Computed values

| Crystal | Space group | Functional | Product of resistivity and electron mean free path along the least favourable axis [×10⁻¹⁶ Ω m²] |
|---|---|---|---|
| CaGa4 | No. 12 | DFT (r2SCAN) | 64.8 |